First-principles data

Fe7Pt in Im-3m, at the lattice parameters of Fe7Ni by DFT-r2SCAN → minimum optical phonon frequency ω_min at the Γ point (imaginary modes negative) 143.3 cm^-1
rock-salt BaO in Fm-3m, at p = 4 GPa by AFQMC → K0 94 GPa; vs measured: BaO (halite, Fm-3m) at ambient pressure: bulk modulus 66.2 GPa (isothermal)
TaCoRh in C2/m, (001) biaxial strain, ε = -1.5% by DFT-PBEsol → density of states within about 0.2 eV of the Fermi energy 0.747 states/eV per atom, energy difference ΔE with respect to the unstrained lattice 8.888 meV/atom, average in-plane stress (σxx + σyy)/2 (tensile > 0) -7.181 GPa
AlBNP in P3m1, at p = 20 GPa by vdW-DF-cx → volume per atom 11 Å^3/atom